Computed values

Experiment gives Rh (Fm-3m) a = 3.803 Å (296 K, X-ray diffraction).
Task: estimate the DFT-PBEsol result for face-centered cubic metallic rhodium.
Answer: lattice constant a 3.7803 Å

Task: estimate the r2SCAN ΔSCF on r2SCAN+rVV10 geometries result for an S atom (in CH3S; bonded to C, and to 2 Si of the surface) of reacted MeSH (split into CH3S (on Si) and H (on Si)) on clean NiSi(010) (Pnma setting, b the shortest axis) (0.89 nm⁻² coverage) (remark: not checked against measurements; the thin slab distorts; the surface is metastable, as it has a lower form; other products may be lower).
Answer: core-level S 2p3/2 binding-energy shift (relative to S bonded to H and C in gaseous MeSH, after adding the adsorbate-free surface's work function) -1.85 eV, initial-state part of the S 2p3/2 shift (relative to S bonded to H and C in gaseous MeSH, after adding the adsorbate-free surface's work function) 1.84 eV and final-state (screening) part of the S 2p3/2 shift (relative to S bonded to H and C in gaseous MeSH, after adding the adsorbate-free surface's work function) -3.69 eV

Q: What does HSE06 ΔSCF on r2SCAN geometries give for a Zn atom (neighbours O at 1.89, 1.90, 2.02 and 2.10 Å; nearest metal Ga at 2.73 Å; 2.56 Å from the defect) at interstitial H (charge +1; as a hydroxyl; nearest metals Ga at 2.4 Å, Zn at 2.4 Å, Zn at 2.6 Å, Zn at 2.9 Å and Zn at 3.2 Å) in InGaZnO4 (amorphous, quench rate = 270 K/ps) (remark: not checked against measurements; a learned potential made the glass; without the cell's charged background, about 0.2 eV higher per unit of positive charge)?
A: The core-level Zn 2p binding-energy shift (relative to its element's mean in the defect-free film) is 0.24 eV.

Task: estimate the B2GP-PLYP-D3(BJ)//ωB97X-D3(BJ) result for electron attachment to an isolated V(OH)4 molecule with dissociation into neutral V(OH)3 and the OH⁻ anion (remark: not checked against measurements).
Answer: thermochemical threshold energy at 0 K 2.27 eV

Q: What does DFT-PBEsol give for W on Si's site paired with one Si vacancy in tetragonal pentatungsten trisilicide in I4/mcm (remark: the same calculation in r2SCAN missed its lab check on diffusion in compounds)?
A: The effective formation energy (stoichiometric crystal at 300 °C) is 1.47 eV.

Task: estimate the harmonic transition-state theory on optB88-vdW//rev-vdW-DF2 result for the H-transfer step from adsorbed CF3C(O)CCOH to the Ir(211) surface, CF3C(O)CCOH* → CF3C(O)CCO* + H* (remark: the same calculation in rev-vdW-DF2 missed its lab check on barriers).
Answer: log10 of the forward rate constant in s⁻¹ (200 °C) 6.6, log10 of the forward rate constant in s⁻¹ (300 °C) 7.8, log10 of the forward rate constant in s⁻¹ (400 °C) 8.6, log10 of the backward rate constant in s⁻¹ (300 °C, per site at unit coverages) 2.7 and log10 of the reaction probability per collision from the gas (300 °C) 0.0

Task: estimate the ωB97M-V//ωB97X-D3(BJ) result for gaseous ZrOCl (name: chlorooxozirconium) (remark: not checked against measurements).
Answer: vertical ionization energy 7.22 eV, adiabatic ionization energy 7.13 eV and vertical electron affinity 1.49 eV

Q: What does HSE06-D3//r2SCAN+rVV10 give for H2O/fluorinated w-ZnO(10-10) (11.9 F nm⁻²) (molecular adsorbate, areal density 0.75 nm⁻²) (remark: not checked against measurements; the surface is metastable, as it has a lower form)?
A: The adsorption energy (negative if bound) is -0.73 eV.

Q: What does LAK + Landauer transport give for the hcp Ru(0001) / Ta-terminated CuAl2-type Ta2Si(110) junction (stacking from bottom to top, 13:4 coincidence cell, strain ≤ 1.8%, close-packed rows rotated by 15° from one crystal to the next) (remark: the same calculation in r2SCAN missed its lab check on sharp joins of pure metals; an idealized interface; may not be converged; a lower structure may exist)?
A: The specific resistance is 3.31 fΩ m², the mean electron reflection probability (incident from the lower Ru) is 87.5 %, the mean electron reflection probability (incident from the upper Ta2Si) is 51.0 % and the Landauer conductance per area is 0.2089 ×10¹⁵ S/m².

Q: What does HSE06 on r2SCAN geometries give for an O atom (bonded to 1 In, 1 Ga and 1 Zn at 1.83 to 2.10 Å) in non-crystalline In–Ga–Zn oxide with [In]:[Ga]:[Zn] = 1:1:2 (sample 2, generated by quenching, no defect introduced) (remark: such values missed their lab check; a learned potential made the glass; the sign means little, as η is near 1)?
A: The quadrupole coupling C_Q of ¹⁷O is 3.96 MHz.

Q: What does LDA on r2SCAN+rVV10 geometries give for Li-site Nb at the (11-20) 180° domain boundary in R3c LiTaO3 (wall of Y type, charge +4, defect at (0.25, 0.25, 0.25) in the non-polar parent phase's rhombohedral cell, coverage of one defect per 81 Å² of wall) (remark: not checked against measurements; the periodic cell distorts the wall's potential step; uncorrected for its images' field, which can attract the wall)?
A: The barrier for the wall to step through the defect (easier direction) is 0.928 eV, the barrier for the wall to step through the defect (harder direction) is 0.957 eV, the highest overall climb for the wall to pass the defect (easier direction) is 0.958 eV and the highest overall climb for the wall to pass the defect (harder direction) is 0.994 eV.

Task: estimate the HISS result for O-vacancy defect in an a-In-Ga-O film composition of In:Ga = 1:2 (atomic) (180-atom supercell, sample 1, EF at the CBM, referenced to ½O2) (remark: a learned potential made the glass; not checked against measurements; corrected for the glass's own relaxation).
Answer: formation energy at the most stable site (charge +2) 2.85 eV

Q: What does harmonic transition-state theory on RPBE//rev-vdW-DF2 give for the formation of CH2C(C)NH2* and H* from CH2C(CH)NH2* on the Mo/N-terminated β-Mo2N(001) slab (remark: the program warned about an electronic state)?
A: The log10 of the forward rate constant in s⁻¹ (200 °C) is 10.2, the log10 of the forward rate constant in s⁻¹ (300 °C) is 10.7, the log10 of the forward rate constant in s⁻¹ (400 °C) is 11.1 and the log10 of the backward rate constant in s⁻¹ (300 °C, per site at unit coverages) is 9.2.

Task: estimate the DFT-PBEsol result for a 180° ferroelectric domain wall lying in the (21-30) plane of wurtzite CdSe (IDB* with kinks 2.5 u.c. apart, migration step = shift of the existing kinks, -3% biaxial strain ⊥ c) (remark: not checked against measurements).
Answer: wall energy 131.7 mJ/m², barrier for the whole wall to move one step 83.7 mJ/m² and change in polarization across the wall 108.5 μC/cm²

Task: estimate the r2SCAN-D4//ωB97X-D3(BJ) result for the gas-phase dissociative electron attachment e⁻ + RuF(NH2) → Ru(NH2)⁻ + F (remark: not checked against measurements; a ground state's spin is unsure).
Answer: thermochemical threshold energy at 0 K 4.33 eV

Task: estimate the HSEsol result for an Y-on-Ge substitution (Y_Ge) in rutile germanium oxide (energetically preferred configuration in each charge state) (remark: the supercell may bias an open shell's anisotropy; not checked against measurements).
Answer: lowest principal value of the elastic dipole (positive if it expands the crystal) (charge 0) 19.9 eV, middle principal value of the elastic dipole (positive if it expands the crystal) (charge 0) 28.4 eV and highest principal value of the elastic dipole (positive if it expands the crystal) (charge 0) 35.4 eV

Task: estimate the PBEsol ΔSCF on r2SCAN+rVV10 geometries result for a C atom (bonded to O and 2 C, and to Si of the surface) of intact adsorbed acetylacetone (enol) on Si(100)-p(2×2) (clean, buckled dimers) (0.85 nm⁻² coverage) (remark: not checked against measurements; at best metastable, as a reacted form is lower).
Answer: core-level C 1s binding-energy shift (relative to C bonded to O and 2 C in gaseous Hacac, 1.31, 1.38 and 1.49 Å from its heavy neighbours) -2.16 eV

Task: estimate the transition-state theory on HSE06-D3(BJ)//r2SCAN+rVV10 result for (dimethylamino)trimethylsilane adsorbed on hydroxylated monoclinic HfO2(-111), with 2.3 terminal OH and 2.3 bridging OH per nm² (1.31 nm² cell) (remark: not checked against measurements).
Answer: Arrhenius activation energy of molecular desorption (250 °C) 1.18 eV, log10 of the rate constant of molecular desorption in s⁻¹ (150 °C) 5.8, log10 of the rate constant of molecular desorption in s⁻¹ (250 °C) 8.5, log10 of the rate constant of molecular desorption in s⁻¹ (350 °C) 10.3 and log10 of the rate constant of molecular desorption in s⁻¹ (450 °C) 11.6

Q: What does CCSD(T)//ωB97X-D3(BJ) give for the gas-phase dissociation FeCpH → FeH + Cp (remark: not checked against measurements; spin-contaminated)?
A: The bond dissociation energy at 0 K is 4.07 eV.

Task: estimate the RPBE result for Be on a lattice site (Be_Al) in α-aluminum (remark: the same calculation in PBEsol missed its lab check).
Answer: relaxation volume -7.8 Å³, slope of the formation energy with tensile biaxial strain in the (111) plane 40 meV/% and slope of the formation energy with tensile strain under uniaxial stress along [100] 11 meV/%

Q: What does RPBE//r2SCAN+rVV10 give for the reaction O-Sn(NMe2)3* + OH → O-Sn(NMe2)2(NMeCH2)* + H2O (hydrogen abstraction by a radical; following O-H* + Sn(NMe2)4 → O-Sn(NMe2)3* + HNMe2; the grafted Sn is bonded to one O of the surface) on hydroxylated α-cristobalite SiO2(101) with 4.9 single silanols per nm² (1.63 nm² simulation cell) (remark: not checked against measurements)?
A: The reaction energy (from the separated reactants to the separated products) is -1.34 eV, the reaction energy (from the separated reactants to the separated products, at the best site found) is -1.69 eV, the reaction energy (from the separated reactants to the adsorbed products, before desorption) is -1.35 eV and the desorption energy of the gaseous product is 0.00 eV.

Task: estimate the ωB97X-D3(BJ) result for gaseous IrMe2⁻ (singlet, anion of: dimethyliridium) (remark: a ground state's spin is unsure).
Answer: Ir-C distance (center to ligand) 1.973 Å and C-Ir-C angle 121 degrees

Q: What does RPBE-D3//r2SCAN+rVV10 give for aniline adsorbed on bare Ge(100), with buckled dimers (p(2×2)) (coverage 0.78 per nm², intact) (remark: the same calculation in r2SCAN+rVV10 missed its lab check)?
A: The adsorption energy (negative if bound) is -0.92 eV.

Q: What does r2SCAN+rVV10 give for polar orthorhombic (Pca21) Hf0.5Zr0.5O2 ((011) film at 0% biaxial strain, one quasi-random Hf16Zr16O64 cell, single domain, axis 1 the long one and 3 along the polarization as counted from fluorite)?
A: The clamped-ion piezoelectric constant e33 is 0.64 C/m², the internal-strain part of the piezoelectric constant e33 is -2.15 C/m² and the clamped-ion elastic constant C33 is 438 GPa.